We ran TPSS on In5Al2As5Sb2 (R3m) and found that its calculated Eg is 0.00 eV. When a sheet of SnV2S6 is calculated with GGA-PBEsol, the calculated Eg is 0.00 eV. We ran DFT-LDA on Ga5AlP6 (P3m1) (-1% [1-100] uniaxial strain) and found that its calculated Eg is 1.19 eV. When Sc2AlN3 (Immm) (shear strain of +6.75% between the [001] and [100] directions) is calculated with GGA-PBEsol, the calculated Eg is 0.35 eV. We ran GGA-PBEsol on AgTaP2 (R-3m) (under 10 GPa pressure) and found that its calculated Eg is 0.00 eV. We ran mBJ on GeSi3 (P2/m) (under biaxial strain of -2.4% in the (100) plane, other dimensions fixed) and found that its calculated Eg is 0.88 eV. When 2H-silicon carbide (ε_biax = -1% in the (11-20) plane) is calculated with HSE06@PBE, the calculated Eg is 3.19 eV. In experiments on unstrained SiC (2H, P63mc), the band gap is 3.3 eV (298 K, indirect, approximate). We ran GGA-PBE on silica (SiO2) (P6_322) (under biaxial strain of +2.4% in the (10-10) plane, other dimensions fixed) and found that its calculated Eg is 5.31 eV. Experimentally, unstrained SiO2 (phase not stated) has a band gap of 9.0 eV (300 K). When HgZnS2 (P-3m1) is calculated with PBEsol+D3(BJ) (remark: doubtful: it relaxed to a cell whose proportions differ from the given one's by over 8%), the calculated Eg is 0.08 eV. We ran HSE06@PBE on hafnium germanate (HfGeO4) (Cmmm) (ε_biax = -3% in the (001) plane) and found that its calculated Eg is 3.69 eV. We ran r2SCAN+rVV10 on HgSnS2 (P-6m2) and found that its calculated Eg is 0.24 eV. When GeSi3O8 (Pmmm) is calculated with PBE0@PBE, the calculated Eg is 6.74 eV.